Calculated properties

| Formula | Space group | Case | Method | Remark | Result |
|---|---|---|---|---|---|
| rhombohedral BiLi2NbO6 | #148 | - | revTPSS | - | calculated largest gap near EF 1.401 eV; calculated ε(lowest unoccupied) − ε(highest occupied) 1.401 eV |
| monoclinic ordered Sn0.5Ge1.5SiN4 | #6 | - | HSE06@PBE | - | calculated largest gap near EF 3.593 eV; calculated ε(lowest unoccupied) − ε(highest occupied) 3.593 eV |
| tetragonal ordered Hf0.5Zr0.5GeO4 | #82 | neutral antisite zirconium on the germanium sublattice (site 2 of 2), 24-atom supercell | HSE06@PBE | - | calculated largest gap near EF 6.184 eV; calculated ε(lowest unoccupied) − ε(highest occupied) 6.184 eV |
| orthorhombic InN3ScY | #44 | at a (100) biaxial strain of -1% | LDA | - | calculated largest gap near EF 0.527 eV; calculated ε(lowest unoccupied) − ε(highest occupied) 0.527 eV |
| Mg4AsBr3Cl2 | P-62m | Cu substituting for Mg (next to 2 As and 3 Br), 25% Cu | PBEsol | doubtful | calculated largest gap near EF 0.533 eV |
| rhombohedral ordered Cd0.25Hg0.25Zn0.5S | #160 | - | r²SCAN | - | calculated largest gap near EF 1.122 eV; calculated ε(lowest unoccupied) − ε(highest occupied) 1.122 eV |
| monoclinic ordered ScIn0.5Ga0.5O3 | #8 | nitrogen atom occupying an oxygen lattice site (next to 1 Ga), 1-in-18 replacement | HSEsol | doubtful | calculated largest gap near EF 2.584 eV |
| S2W | - | molybdenum atom occupying a tungsten lattice site in a sheet, 1-in-12 replacement | HSE03 | - | calculated largest gap near EF 2.119 eV; calculated ε(lowest unoccupied) − ε(highest occupied) 2.119 eV |